Tb(SeO3)F in P2_1/m, #11 by r²SCAN shifted to the HSE06 gap → n_∞ 1.70, ion-clamped dielectric constant 2.88, n(589 nm) 1.72, birefringence Δn at long wavelengths 0.180, 589 nm birefringence 0.194, Abbe number V_d 44
NbBS in P-3m1, #164 by r²SCAN+rVV10 → Bader partial charge averaged over Nb sites 1.59 e, Bader partial charge averaged over B sites -0.79 e, Bader partial charge averaged over S sites -0.81 e
MnGeF4 in Pmn2_1, #31 by r²SCAN+U → electric field gradient V_zz at Mn -4.85 ×10²¹ V/m², asymmetry parameter of the electric field gradient at Mn 0.69, magnitude of e²qQ/h at the Mn site 38.7 MHz, highest Mn NQR frequency 10.8 MHz, electric field gradient V_zz at Ge -16.3 ×10²¹ V/m², asymmetry parameter of the electric field gradient at Ge 0.03
Ba2Pt2Cu in Immm, #71 by r²SCAN → reflection dip wavelength λ_dip 470 nm, reflectivity at the bottom of the spectral dip 40 %